monoclinic KFeCr2O9 (P21/m, #11) was studied in r²SCAN+U, where its effective density of valence states at 300 K equals 2.9e+20 per cm³, its distance to the next valence band of its spin equals 0.67 eV and its distance to the valence top of the other spin equals 0.23 eV.
monoclinic CaMn3O13P3 (P21/m, #11) was studied in r²SCAN+U, where its effective density of valence states at 300 K equals 1.6e+20 per cm³, its distance to the next valence band of its spin equals 0.00 eV and its distance to the valence top of the other spin equals 0.76 eV.
Within DFT (r2SCAN), cubic RuTlCs2F6 (Fm-3m, #225) is found to have an effective density of valence states at 300 K of 2.4e+21 per cm³, a distance to the next valence band of its spin of 0.00 eV and a distance to the valence top of the other spin of 0.38 eV.
Within r²SCAN+rVV10, ZnPuCl6 (P-31m) is found to have an effective density of valence states at 300 K of 1.5e+20 per cm³, a distance to the next valence band of its spin of 0.25 eV and a distance to the valence top of the other spin of 0.39 eV.
K2PbNpCl8 (P2/m) was studied in r²SCAN+rVV10, where its effective density of valence states at 300 K equals 7.1e+19 per cm³, its distance to the next valence band of its spin equals 0.05 eV and its distance to the valence top of the other spin equals 0.03 eV.
orthorhombic CrAsSe (Pca21, #29) was studied in DFT (r2SCAN), where its effective density of valence states at 300 K equals 8.9e+19 per cm³, its distance to the next valence band of its spin equals 0.09 eV and its distance to the valence top of the other spin equals 0.01 eV.
trigonal europium(II) bromide (P-3m1, #164) was studied in r²SCAN+rVV10, where its effective density of valence states at 300 K equals 2.2e+21 per cm³ and its distance to the next valence band of its spin equals 0.00 eV.
Within r²SCAN+U, monoclinic CrMgF5 (P21/c, #14) is found to have an effective density of valence states at 300 K of 4.2e+20 per cm³, a distance to the next valence band of its spin of 0.00 eV and a distance to the valence top of the other spin of 2.00 eV.
Within r²SCAN+U, triclinic Co3Li4OF11 (P1, #1) is found to have an effective density of valence states at 300 K of 9e+20 per cm³, a distance to the next valence band of its spin of 0.16 eV and a distance to the valence top of the other spin of 0.08 eV.
trigonal VScRbBr6 (P-31c, #163) was studied in r²SCAN+U+rVV10, where its effective density of valence states at 300 K equals 1.7e+21 per cm³, its distance to the next valence band of its spin equals 0.00 eV and its distance to the valence top of the other spin equals 1.60 eV.
Within r²SCAN+U, tetragonal Mo2CeLaO8 (I-4, #82) is found to have an effective density of valence states at 300 K of 1e+21 per cm³, a distance to the next valence band of its spin of 0.41 eV and a distance to the valence top of the other spin of 2.94 eV.
Cs2Pu2O7 (C2/m) was studied in DFT (r2SCAN), where its effective density of valence states at 300 K equals 8.5e+19 per cm³, its distance to the next valence band of its spin equals 0.55 eV and its distance to the valence top of the other spin equals 0.68 eV.